Calculated properties

G0W0@ωB97X-D3(BJ)//ωB97X-D3(BJ) gives gaseous AlEtCl (name: chloro(ethyl)aluminium) (remark: not checked against measurements) a binding energy of occupied level 13 (counted from the highest, with levels of like energy grouped) of 24.6 eV.

G0W0@ωB97X-D3(BJ)//ωB97X-D3(BJ) predicts that gaseous CF2ClCF2Cl (name: 1,2-dichlorotetrafluoroethane) has a binding energy of occupied level 13 (counted from the highest, with levels of like energy grouped) of 19.7 eV and a binding energy of occupied level 14 (counted from the highest, with levels of like energy grouped) of 20.0 eV.

G0W0@ωB97X-D3(BJ)//ωB97X-D3(BJ) gives gaseous BCl(NEtMe) (name: chloro(ethylmethylamido)boron) (remark: not checked against measurements) a binding energy of occupied level 13 (counted from the highest, with levels of like energy grouped) of 15.6 eV, a binding energy of occupied level 14 (counted from the highest, with levels of like energy grouped) of 16.5 eV, a binding energy of occupied level 15 (counted from the highest, with levels of like energy grouped) of 17.6 eV, a binding energy of occupied level 16 (counted from the highest, with levels of like energy grouped) of 20.5 eV, a binding energy of occupied level 17 (counted from the highest, with levels of like energy grouped) of 20.5 eV and a binding energy of occupied level 18 (counted from the highest, with levels of like energy grouped) of 22.6 eV.

G0W0@ωB97X-D3(BJ)//ωB97X-D3(BJ) gives gaseous V(NMe2) (name: (dimethylamido)vanadium) (remark: not checked against measurements) a binding energy of occupied level 13 (counted from the highest, with levels of like energy grouped) of 26.8 eV.

G0W0@ωB97X-D3(BJ)//ωB97X-D3(BJ) predicts that gaseous TaF5(SMe2) (name: (dimethyl sulfide)pentafluorotantalum) (remark: not checked against measurements) has a binding energy of occupied level 13 (counted from the highest, with levels of like energy grouped) of 20.9 eV, a binding energy of occupied level 14 (counted from the highest, with levels of like energy grouped) of 24.0 eV, a binding energy of occupied level 15 (counted from the highest, with levels of like energy grouped) of 26.4 eV, a binding energy of occupied level 16 (counted from the highest, with levels of like energy grouped) of 35.6 eV and a binding energy of occupied level 17 (counted from the highest, with levels of like energy grouped) of 36.5 eV.

G0W0@ωB97X-D3(BJ)//ωB97X-D3(BJ) gives gaseous Cr(CO)4(NMe3) (name: tetracarbonyl(trimethylamine)chromium) (remark: not checked against measurements) a binding energy of occupied level 13 (counted from the highest, with levels of like energy grouped) of 15.3 eV, a binding energy of occupied level 14 (counted from the highest, with levels of like energy grouped) of 15.6 eV, a binding energy of occupied level 15 (counted from the highest, with levels of like energy grouped) of 17.1 eV, a binding energy of occupied level 16 (counted from the highest, with levels of like energy grouped) of 17.5 eV, a binding energy of occupied level 17 (counted from the highest, with levels of like energy grouped) of 17.7 eV and a binding energy of occupied level 18 (counted from the highest, with levels of like energy grouped) of 18.2 eV.

G0W0@ωB97X-D3(BJ)//ωB97X-D3(BJ) predicts that gaseous Hf(OMe)4(OMe2) (name: (dimethyl ether)tetramethoxohafnium) (remark: not checked against measurements) has a binding energy of occupied level 13 (counted from the highest, with levels of like energy grouped) of 15.2 eV, a binding energy of occupied level 14 (counted from the highest, with levels of like energy grouped) of 16.8 eV, a binding energy of occupied level 15 (counted from the highest, with levels of like energy grouped) of 17.0 eV, a binding energy of occupied level 16 (counted from the highest, with levels of like energy grouped) of 21.4 eV, a binding energy of occupied level 17 (counted from the highest, with levels of like energy grouped) of 21.8 eV and a binding energy of occupied level 18 (counted from the highest, with levels of like energy grouped) of 23.9 eV.

G0W0@ωB97X-D3(BJ)//ωB97X-D3(BJ) predicts that gaseous BCl2(dmae) (name: dichloro(2-dimethylaminoethoxy)borane) has a binding energy of occupied level 13 (counted from the highest, with levels of like energy grouped) of 15.5 eV, a binding energy of occupied level 14 (counted from the highest, with levels of like energy grouped) of 16.2 eV, a binding energy of occupied level 15 (counted from the highest, with levels of like energy grouped) of 16.5 eV, a binding energy of occupied level 16 (counted from the highest, with levels of like energy grouped) of 17.4 eV, a binding energy of occupied level 17 (counted from the highest, with levels of like energy grouped) of 17.7 eV and a binding energy of occupied level 18 (counted from the highest, with levels of like energy grouped) of 18.6 eV.

G0W0@ωB97X-D3(BJ)//ωB97X-D3(BJ) predicts that gaseous Co(C2Me2)(CO)(NO) (name: (2-butyne)(carbonyl)(nitrosyl)cobalt) (remark: not checked against measurements; spin-contaminated) has a binding energy of occupied level 13 (counted from the highest, with levels of like energy grouped) of 10.9 eV, a binding energy of occupied level 14 (counted from the highest, with levels of like energy grouped) of 14.8 eV, a binding energy of occupied level 15 (counted from the highest, with levels of like energy grouped) of 14.8 eV, a binding energy of occupied level 16 (counted from the highest, with levels of like energy grouped) of 15.0 eV, a binding energy of occupied level 17 (counted from the highest, with levels of like energy grouped) of 15.0 eV and a binding energy of occupied level 18 (counted from the highest, with levels of like energy grouped) of 15.1 eV.

G0W0@ωB97X-D3(BJ)//ωB97X-D3(BJ) predicts that gaseous BMe(OMe) (name: methoxo(methyl)boron) (remark: not checked against measurements) has a binding energy of occupied level 13 (counted from the highest, with levels of like energy grouped) of 32.1 eV.

G0W0@ωB97X-D3(BJ)//ωB97X-D3(BJ) predicts that gaseous CoF(CO)2 (name: dicarbonylfluorocobalt) (remark: not checked against measurements) has a binding energy of occupied level 13 (counted from the highest, with levels of like energy grouped) of 13.2 eV, a binding energy of occupied level 14 (counted from the highest, with levels of like energy grouped) of 13.6 eV, a binding energy of occupied level 15 (counted from the highest, with levels of like energy grouped) of 15.8 eV, a binding energy of occupied level 16 (counted from the highest, with levels of like energy grouped) of 16.2 eV, a binding energy of occupied level 17 (counted from the highest, with levels of like energy grouped) of 16.9 eV and a binding energy of occupied level 18 (counted from the highest, with levels of like energy grouped) of 17.1 eV.

G0W0@ωB97X-D3(BJ)//ωB97X-D3(BJ) predicts that gaseous TiCl3(OEt) (name: trichloro(ethoxo)titanium) (remark: not checked against measurements) has a binding energy of occupied level 13 (counted from the highest, with levels of like energy grouped) of 21.3 eV, a binding energy of occupied level 14 (counted from the highest, with levels of like energy grouped) of 24.4 eV, a binding energy of occupied level 15 (counted from the highest, with levels of like energy grouped) of 24.8 eV and a binding energy of occupied level 16 (counted from the highest, with levels of like energy grouped) of 31.3 eV.

G0W0@ωB97X-D3(BJ)//ωB97X-D3(BJ) predicts that gaseous La(iPr-fmd) (name: (N,N'-diisopropylformamidinato)lanthanum) (remark: not checked against measurements; a ground state's spin is unsure) has a binding energy of occupied level 13 (counted from the highest, with levels of like energy grouped) of 15.2 eV, a binding energy of occupied level 14 (counted from the highest, with levels of like energy grouped) of 16.6 eV, a binding energy of occupied level 15 (counted from the highest, with levels of like energy grouped) of 18.6 eV, a binding energy of occupied level 16 (counted from the highest, with levels of like energy grouped) of 18.9 eV, a binding energy of occupied level 17 (counted from the highest, with levels of like energy grouped) of 20.2 eV and a binding energy of occupied level 18 (counted from the highest, with levels of like energy grouped) of 22.4 eV.

G0W0@ωB97X-D3(BJ)//ωB97X-D3(BJ) predicts that gaseous GeMe3(acac) (name: (acetylacetonato)trimethylgermane) has a binding energy of occupied level 13 (counted from the highest, with levels of like energy grouped) of 14.3 eV, a binding energy of occupied level 14 (counted from the highest, with levels of like energy grouped) of 14.6 eV, a binding energy of occupied level 15 (counted from the highest, with levels of like energy grouped) of 15.0 eV, a binding energy of occupied level 16 (counted from the highest, with levels of like energy grouped) of 15.4 eV, a binding energy of occupied level 17 (counted from the highest, with levels of like energy grouped) of 16.1 eV and a binding energy of occupied level 18 (counted from the highest, with levels of like energy grouped) of 18.2 eV.